Relaxed structures from a DFT study of CCNH adsorbed on Pt(111)

They can include metastable forms and reference structures, such as a clean host or a free molecule. Learned potentials proposed many of the starting structures, and made any amorphous part.

A slab (C2HNPt76), relaxed in rev-vdW-DF2 with the first 38 atoms held:
80
Lattice="12.1874 0 0 -6.0937 10.5546 0 0 0 25" pbc="T T F"
Pt 0 0 6
Pt 4.811 0.555 6
Pt 9.622 1.111 6
Pt 2.245 1.667 6
Pt 7.056 2.222 6
Pt -0.321 2.777 6
Pt 4.49 3.333 6
Pt 9.301 3.889 6
Pt 1.924 4.444 6
Pt 6.735 5 6
Pt -0.641 5.555 6
Pt 4.169 6.111 6
Pt -3.207 6.666 6
Pt 1.604 7.222 6
Pt 6.414 7.777 6
Pt -0.962 8.333 6
Pt 3.849 8.888 6
Pt -3.528 9.444 6
Pt 1.283 9.999 6
Pt 3.207 0.37 8.283
Pt 8.018 0.926 8.283
Pt 0.641 1.481 8.283
Pt 5.452 2.037 8.283
Pt 10.263 2.592 8.283
Pt 2.886 3.148 8.283
Pt 7.697 3.703 8.283
Pt 0.321 4.259 8.283
Pt 5.132 4.814 8.283
Pt -2.245 5.37 8.283
Pt 2.566 5.925 8.283
Pt 7.377 6.481 8.283
Pt 0 7.036 8.283
Pt 4.811 7.592 8.283
Pt -2.566 8.147 8.283
Pt 2.245 8.703 8.283
Pt -5.132 9.258 8.283
Pt -0.321 9.814 8.283
Pt 4.49 10.369 8.283
Pt 11.228 1.298 10.539
Pt 8.649 2.404 10.531
Pt 6.089 3.52 10.536
Pt -1.279 4.071 10.53
Pt 3.525 4.625 10.538
Pt 8.338 5.195 10.533
Pt 0.962 5.734 10.534
Pt 5.778 6.306 10.536
Pt -1.604 6.854 10.538
Pt 3.205 7.41 10.533
Pt 0.637 8.522 10.536
Pt 5.457 9.079 10.536
Pt 2.878 10.188 10.536
Pt 1.618 0.188 10.582
Pt 6.385 0.741 10.571
Pt 3.843 1.841 10.584
Pt 1.3 2.939 10.59
Pt -4.157 7.991 10.571
Pt -1.928 9.637 10.572
Pt 12.144 0.008 12.821
Pt 9.614 1.132 12.835
Pt 7.074 2.247 12.837
Pt -0.378 2.819 12.843
Pt 4.508 3.391 12.821
Pt 9.289 3.898 12.823
Pt 1.913 4.52 12.844
Pt 6.736 5.015 12.831
Pt -0.648 5.563 12.838
Pt 4.165 6.141 12.829
Pt -3.207 6.646 12.836
Pt 1.614 7.247 12.833
Pt 6.4 7.777 12.835
Pt -0.926 8.297 12.827
Pt 3.849 8.899 12.827
Pt 1.315 10.003 12.839
Pt 4.921 0.567 12.947
Pt -3.555 9.352 12.949
Pt 2.146 1.814 12.975
C 3.264 0.311 13.991
C 2.645 1.139 14.932
N 2.416 1.436 16.108
H 1.815 2.242 16.306

A slab (C2HNPt76), relaxed in rev-vdW-DF2 with the first 38 atoms held:
80
Lattice="12.1874 0 0 -6.0937 10.5546 0 0 0 25" pbc="T T F"
Pt 0 0 6
Pt 4.811 0.555 6
Pt 9.622 1.111 6
Pt 2.245 1.667 6
Pt 7.056 2.222 6
Pt -0.321 2.777 6
Pt 4.49 3.333 6
Pt 9.301 3.889 6
Pt 1.924 4.444 6
Pt 6.735 5 6
Pt -0.641 5.555 6
Pt 4.169 6.111 6
Pt -3.207 6.666 6
Pt 1.604 7.222 6
Pt 6.414 7.777 6
Pt -0.962 8.333 6
Pt 3.849 8.888 6
Pt -3.528 9.444 6
Pt 1.283 9.999 6
Pt 3.207 0.37 8.283
Pt 8.018 0.926 8.283
Pt 0.641 1.481 8.283
Pt 5.452 2.037 8.283
Pt 10.263 2.592 8.283
Pt 2.886 3.148 8.283
Pt 7.697 3.703 8.283
Pt 0.321 4.259 8.283
Pt 5.132 4.814 8.283
Pt -2.245 5.37 8.283
Pt 2.566 5.925 8.283
Pt 7.377 6.481 8.283
Pt 0 7.036 8.283
Pt 4.811 7.592 8.283
Pt -2.566 8.147 8.283
Pt 2.245 8.703 8.283
Pt -5.132 9.258 8.283
Pt -0.321 9.814 8.283
Pt 4.49 10.369 8.283
Pt 1.602 0.188 10.533
Pt 11.222 1.3 10.536
Pt 3.854 1.857 10.536
Pt 1.275 2.967 10.536
Pt 3.532 4.631 10.539
Pt 0.952 5.737 10.531
Pt -1.608 6.853 10.536
Pt 3.212 7.404 10.53
Pt -4.172 7.958 10.538
Pt 0.641 8.528 10.533
Pt 5.452 9.067 10.534
Pt -1.919 9.639 10.536
Pt 2.886 10.187 10.538
Pt 6.428 0.77 10.571
Pt 8.657 2.415 10.572
Pt 6.109 3.521 10.582
Pt -1.311 4.074 10.571
Pt 8.334 5.174 10.583
Pt 5.79 6.272 10.59
Pt 0.011 0.025 12.833
Pt 4.798 0.555 12.835
Pt 9.659 1.074 12.827
Pt 2.247 1.677 12.827
Pt -0.288 2.781 12.839
Pt 4.448 3.341 12.821
Pt 1.918 4.464 12.835
Pt -0.622 5.579 12.837
Pt 4.114 6.152 12.843
Pt -3.188 6.723 12.82
Pt 1.593 7.23 12.823
Pt 6.404 7.853 12.844
Pt -0.96 8.347 12.83
Pt 3.844 8.895 12.838
Pt -3.531 9.473 12.829
Pt 1.284 9.978 12.836
Pt 7.03 2.13 12.949
Pt 9.412 3.9 12.946
Pt 6.637 5.147 12.976
C 7.755 3.644 13.991
C 7.143 4.476 14.931
N 6.926 4.781 16.108
H 6.328 5.589 16.308

A slab (C2HNPt76), relaxed in rev-vdW-DF2 with the first 38 atoms held:
80
Lattice="12.1874 0 0 -6.0937 10.5546 0 0 0 25" pbc="T T F"
Pt 0 0 6
Pt 4.811 0.555 6
Pt 9.622 1.111 6
Pt 2.245 1.667 6
Pt 7.056 2.222 6
Pt -0.321 2.777 6
Pt 4.49 3.333 6
Pt 9.301 3.889 6
Pt 1.924 4.444 6
Pt 6.735 5 6
Pt -0.641 5.555 6
Pt 4.169 6.111 6
Pt -3.207 6.666 6
Pt 1.604 7.222 6
Pt 6.414 7.777 6
Pt -0.962 8.333 6
Pt 3.849 8.888 6
Pt -3.528 9.444 6
Pt 1.283 9.999 6
Pt 3.207 0.37 8.283
Pt 8.018 0.926 8.283
Pt 0.641 1.481 8.283
Pt 5.452 2.037 8.283
Pt 10.263 2.592 8.283
Pt 2.886 3.148 8.283
Pt 7.697 3.703 8.283
Pt 0.321 4.259 8.283
Pt 5.132 4.814 8.283
Pt -2.245 5.37 8.283
Pt 2.566 5.925 8.283
Pt 7.377 6.481 8.283
Pt 0 7.036 8.283
Pt 4.811 7.592 8.283
Pt -2.566 8.147 8.283
Pt 2.245 8.703 8.283
Pt -5.132 9.258 8.283
Pt -0.321 9.814 8.283
Pt 4.49 10.369 8.283
Pt 1.612 0.193 10.533
Pt 6.423 0.728 10.536
Pt 11.236 1.302 10.537
Pt 3.858 1.851 10.536
Pt 8.663 2.404 10.533
Pt 6.096 3.52 10.537
Pt -1.272 4.073 10.537
Pt 8.34 5.186 10.534
Pt -1.593 6.848 10.538
Pt -4.168 7.958 10.529
Pt 5.456 9.069 10.539
Pt -1.909 9.621 10.532
Pt 2.892 10.175 10.535
Pt 1.305 2.986 10.571
Pt 3.528 4.638 10.584
Pt 0.977 5.738 10.57
Pt 5.751 6.291 10.591
Pt 3.208 7.392 10.583
Pt 0.665 8.491 10.571
Pt 0.024 0.01 12.831
Pt 4.828 0.555 12.836
Pt 9.629 1.121 12.828
Pt 2.265 1.649 12.835
Pt 7.079 2.223 12.832
Pt -0.326 2.762 12.837
Pt 4.533 3.298 12.823
Pt 9.318 3.878 12.828
Pt 6.807 4.983 12.843
Pt -0.683 5.554 12.824
Pt -3.192 6.682 12.835
Pt 6.482 7.814 12.841
Pt -0.976 8.357 12.842
Pt 3.881 8.936 12.821
Pt -3.505 9.457 12.823
Pt 1.292 10.029 12.839
Pt 1.886 4.355 12.948
Pt 1.541 7.307 12.946
Pt 4.346 6.135 12.975
C 2.486 5.923 13.991
C 3.51 6.042 14.934
N 3.882 6.089 16.111
H 4.879 6.203 16.312

A slab (C2HNPt76), relaxed in rev-vdW-DF2 with the first 38 atoms held:
80
Lattice="12.1874 0 0 -6.0937 10.5546 0 0 0 25" pbc="T T F"
Pt 0 0 6
Pt 4.811 0.555 6
Pt 9.622 1.111 6
Pt 2.245 1.667 6
Pt 7.056 2.222 6
Pt -0.321 2.777 6
Pt 4.49 3.333 6
Pt 9.301 3.889 6
Pt 1.924 4.444 6
Pt 6.735 5 6
Pt -0.641 5.555 6
Pt 4.169 6.111 6
Pt -3.207 6.666 6
Pt 1.604 7.222 6
Pt 6.414 7.777 6
Pt -0.962 8.333 6
Pt 3.849 8.888 6
Pt -3.528 9.444 6
Pt 1.283 9.999 6
Pt 3.207 0.37 8.283
Pt 8.018 0.926 8.283
Pt 0.641 1.481 8.283
Pt 5.452 2.037 8.283
Pt 10.263 2.592 8.283
Pt 2.886 3.148 8.283
Pt 7.697 3.703 8.283
Pt 0.321 4.259 8.283
Pt 5.132 4.814 8.283
Pt -2.245 5.37 8.283
Pt 2.566 5.925 8.283
Pt 7.377 6.481 8.283
Pt 0 7.036 8.283
Pt 4.811 7.592 8.283
Pt -2.566 8.147 8.283
Pt 2.245 8.703 8.283
Pt -5.132 9.258 8.283
Pt -0.321 9.814 8.283
Pt 4.49 10.369 8.283
Pt 1.616 0.177 10.529
Pt 6.418 0.745 10.541
Pt 11.237 1.297 10.536
Pt 3.853 1.852 10.533
Pt 8.667 2.411 10.531
Pt 1.286 2.964 10.539
Pt 6.098 3.526 10.539
Pt 3.521 4.635 10.537
Pt 5.774 6.298 10.539
Pt 3.202 7.409 10.528
Pt 5.464 9.069 10.536
Pt 2.89 10.184 10.533
Pt -1.274 4.083 10.56
Pt 8.347 5.193 10.559
Pt 0.943 5.74 10.569
Pt -1.601 6.852 10.579
Pt -4.153 7.943 10.569
Pt 0.626 8.522 10.575
Pt -1.907 9.618 10.575
Pt 0.01 0.004 12.834
Pt 4.814 0.621 12.836
Pt 9.653 1.116 12.827
Pt 2.253 1.686 12.832
Pt 7.06 2.242 12.83
Pt -0.305 2.762 12.84
Pt 4.493 3.358 12.828
Pt 9.29 3.85 12.824
Pt 1.95 4.446 12.843
Pt 6.721 5.004 12.841
Pt 4.181 6.122 12.831
Pt 1.664 7.236 12.826
Pt 6.403 7.795 12.844
Pt 3.864 8.909 12.829
Pt -3.552 9.493 12.83
Pt 1.329 10.044 12.835
Pt -0.588 5.502 12.955
Pt -3.276 6.663 12.954
Pt -0.905 8.461 12.978
C -1.636 6.767 14.041
C -1.218 7.748 14.954
N -1.071 8.104 16.128
H -0.677 9.03 16.318
